DD-PBE0 on HSE06 geometries gives S on O's site next to Ti on Hf's site in monoclinic HfO2 (P21/c) (charge +1, spin 1/2, on the O site with 3 Hf at a mean 2.08 Å, about C1 symmetry, nucleus: O with 2 Hf at 2.06 to 2.09 Å, 1 Ti at 2.19 Å and 1 S at 2.27 Å, 2.27 Å from the atom with the most spin) (remark: this charge is never the stable one) an isotropic ¹⁷O hyperfine coupling a of -60.3 MHz, an axial ¹⁷O hyperfine coupling b (A∥ = a + 2b) of -51.4 MHz, a quadrupole coupling eQVzz/h of ¹⁷O of -3.96 MHz and a net spin on the atom (in its Voronoi cell) of 0.309 electrons.

DD-PBE0 on HSE06 geometries predicts that substitutional Be on the Ga site adjacent to substitutional Li on the Ga site in monoclinic Ga2O3 (charge -2, spin 1/2, on the Ga site with 4 O at a mean 1.84 Å and the Ga site with 6 O at a mean 2.00 Å, about C1 symmetry, nucleus: O with 1 Be at 1.69 Å, 1 Ga at 1.88 Å and 1 Li at 2.26 Å, with the most spin) has an isotropic ¹⁷O hyperfine coupling a of -55.6 MHz, an axial ¹⁷O hyperfine coupling b (A∥ = a + 2b) of -133 MHz, a quadrupole coupling eQVzz/h of ¹⁷O of -13.7 MHz and a net spin on the atom (in its Voronoi cell) of 0.877 electrons.

DFT-HSE06 gives substitutional Hf on the Ge site adjacent to substitutional Si on the Ge site in α-quartz GeO2 (P3_121, no. 152) (charge +1, spin 1/2, about C1 symmetry, nucleus: O with 1 Ge at 1.74 Å and 1 Hf at 1.91 Å, 3.1 Å from the atom with the most spin) (remark: HSE06, which gave the structure, may spread the hole too far) an isotropic ¹⁷O hyperfine coupling a of -5.49 MHz, an axial ¹⁷O hyperfine coupling b (A∥ = a + 2b) of -8.65 MHz, a quadrupole coupling eQVzz/h of ¹⁷O of -4.47 MHz, a field-gradient asymmetry η of 0.51, a net spin on the atom (in its Voronoi cell) of 0.052 electrons and a net s spin on the atom (in its PAW sphere) of 0.001 electrons.

DFT-HSE06 gives Mg on Al's site next to Mg on Al's site in α-Al2O3 (R-3c) (charge 0, spin 1, about Ci symmetry, nucleus: O with 3 Al at 1.85 to 1.93 Å and 1 Mg at 2.04 Å, 2.55 Å from the atom with the most spin, mean of 2 alike) an isotropic ¹⁷O hyperfine coupling a of -3.08 MHz, an axial ¹⁷O hyperfine coupling b (A∥ = a + 2b) of -4.18 MHz, a quadrupole coupling eQVzz/h of ¹⁷O of 3.38 MHz, a field-gradient asymmetry η of 0.12, a net spin on the atom (in its Voronoi cell) of 0.045 electrons and a net s spin on the atom (in its PAW sphere) of 0.001 electrons.

DFT-HSE06 predicts that substitutional Al on the Mg site adjacent to substitutional B on the Mg site in MgO (charge +1, spin 1/2, about Cs symmetry, nucleus: O with 1 B at 1.53 Å and 5 Mg at 2.09 to 2.39 Å, 1.53 Å from the atom with the most spin, mean of 2 alike) has an isotropic ¹⁷O hyperfine coupling a of -64.5 MHz, an axial ¹⁷O hyperfine coupling b (A∥ = a + 2b) of -6.22 MHz, a quadrupole coupling eQVzz/h of ¹⁷O of -4.25 MHz, a field-gradient asymmetry η of 0.08, a net spin on the atom (in its Voronoi cell) of 0.045 electrons and a net s spin on the atom (in its PAW sphere) of 0.007 electrons.

r²SCAN on HSE06 geometries gives N on O's site in ZrSiO4 (I41/amd) (charge +3, spin 1, about C1 symmetry, nucleus: O with 1 Si at 1.63 Å and 2 Zr at 2.12 to 2.35 Å, 2.7 Å from the atom with the most spin) (remark: this charge is never the stable one; a lower, rearranged state exists; in a test radical the isotropic part was over 25% off the all-electron value) an isotropic ¹⁷O hyperfine coupling a of -5.22 MHz and an axial ¹⁷O hyperfine coupling b (A∥ = a + 2b) of -2.54 MHz.

r²SCAN on HSE06 geometries predicts that Ga on Hf's site next to interstitial H in HfZrO4 (Pc) (polar orthorhombic phase, Hf and Zr in alternate (001) planes, charge +1, spin 1/2, about C1 symmetry, nucleus: O with 2 Hf at 2.05 to 2.12 Å and 1 Zr at 2.16 Å, 4.86 Å from the atom with the most spin) (remark: a lower, rearranged state exists; in a test radical the isotropic part was over 25% off the all-electron value) has an isotropic ¹⁷O hyperfine coupling a of -5.91 MHz and an axial ¹⁷O hyperfine coupling b (A∥ = a + 2b) of -5.66 MHz.

r²SCAN on HSE06 geometries gives substitutional Y on the Hf site adjacent to substitutional Y on the Hf site in tetragonal HfO4Si (I4_1/amd, no. 141) (charge 0, spin 1, about C2h symmetry, nucleus: O with 1 Si at 1.62 Å, 1 Hf at 2.10 Å and 1 Y at 2.33 Å, 2.88 Å from the atom with the most spin, mean of 4 alike) (remark: in a test radical the isotropic part was over 25% off the all-electron value) an isotropic ¹⁷O hyperfine coupling a of -2.20 MHz and an axial ¹⁷O hyperfine coupling b (A∥ = a + 2b) of -2.81 MHz.

PBEsol on HSE06 geometries gives substitutional C on the O site adjacent to substitutional Sr on the Zr site in monoclinic O2Zr (P2_1/c, no. 14) (charge +1, spin 1/2, on the O site with 3 Zr at a mean 2.09 Å, about C1 symmetry, nucleus: O with 1 C at 1.35 Å, 2 Zr at 2.12 to 2.66 Å and 1 Sr at 2.34 Å, 1.35 Å from the atom with the most spin) (remark: this charge is never the stable one) an isotropic ¹⁷O hyperfine coupling a of -6.34 MHz, an axial ¹⁷O hyperfine coupling b (A∥ = a + 2b) of -17.1 MHz, a quadrupole coupling eQVzz/h of ¹⁷O of -6.93 MHz and a net spin on the atom (in its Voronoi cell) of 0.109 electrons.

DD-PBE0 on HSE06 geometries gives substitutional N on the O site adjacent to substitutional Si on the Y site in cubic O3Y2 (charge -1, spin 1/2, on the Y site with 6 O at a mean 2.28 Å, about C1 symmetry, nucleus: O with 1 Si at 1.69 Å and 3 Y at 2.50 to 2.78 Å, 2.62 Å from the atom with the most spin) (remark: this charge is never the stable one) an isotropic ¹⁷O hyperfine coupling a of -34.0 MHz, an axial ¹⁷O hyperfine coupling b (A∥ = a + 2b) of -2.08 MHz, a quadrupole coupling eQVzz/h of ¹⁷O of -4.20 MHz and a net spin on the atom (in its Voronoi cell) of 0.051 electrons.

r²SCAN on HSE06 geometries predicts that substitutional Tc on the Sn site in rutile O2Sn (P4_2/mnm, no. 136) (charge 0, spin 3/2, about D2h symmetry, nucleus: O with 3 Sn at 2.06 to 2.07 Å, 3.81 Å from the atom with the most spin, mean of 4 alike) (remark: in a test radical the isotropic part was over 25% off the all-electron value) has an isotropic ¹⁷O hyperfine coupling a of -2.33 MHz and an axial ¹⁷O hyperfine coupling b (A∥ = a + 2b) of -0.30 MHz.

DD-PBE0 on HSE06 geometries gives substitutional Te on the O site in low quartz (O2Si) (charge +1, spin 1/2, about C1 symmetry, nucleus: O with 2 Si at 1.61 to 1.62 Å, 2.97 Å from the atom with the most spin) an isotropic ¹⁷O hyperfine coupling a of -6.12 MHz, an axial ¹⁷O hyperfine coupling b (A∥ = a + 2b) of -1.86 MHz, a quadrupole coupling eQVzz/h of ¹⁷O of -5.65 MHz and a net spin on the atom (in its Voronoi cell) of 0.014 electrons.